| Formula | Case | Method | Remark | Density of atomic contacts across the interface between film-side N and electrode-side V [per nm²] | Minimum d(N–V) across the interface (film N, electrode V) [Å] | Average N(film)–V(electrode) contact distance [Å] | Density of atomic contacts across the interface between film-side Al and electrode-side V [per nm²] | Minimum d(Al–V) across the interface (film Al, electrode V) [Å] | Average Al(film)–V(electrode) contact distance [Å] |
|---|---|---|---|---|---|---|---|---|---|
| wurtzite AlN(0001) capacitor with short-circuited V(111) electrodes | 8 cation planes thick, bcc V strained to fit the film, abrupt single-domain model, at the interface that the polarization points away from | r²SCAN+rVV10 | not checked against measurements; an electrode reconstructed | 12.0 | 1.84 | 1.99 | 20.6 | 2.83 | 2.91 |